Computed values

Calculations on Ca₅Ir₃S₁₂ (P6̄2m) with HSE06 hybrid DFT yield a calculated band gap of 0.00 eV.
With HSE06 hybrid DFT, we obtain for CsRbPdSe₂ (C2/m) (ordered C2/m structure with 71% unlike-atom pairs) a calculated band gap of 1.91 eV.